- a-InGaZnO4 (cooling rate 3 K/ps), O atom (bonded to 1 In and 3 Zn; 3.76 Å from the defect) at an O vacancy (charge 0; the missing O was bonded to 1 In, 1 Ga and 2 Zn; nearest metals In at 1.5 Å, Ga at 1.8 Å, Zn at 2.2 Å, Zn at 2.7 Å and Ga at 3.5 Å): DFT (r2SCAN) (remark: such values missed their lab check; a learned potential made the glass; includes a lasting rearrangement of the glass; the sign means little, as η is near 1) ¹⁷O quadrupole coupling C_Q (eQV_zz/h) 1.98 MHz, asymmetry η_Q of the quadrupole coupling tensor 0.92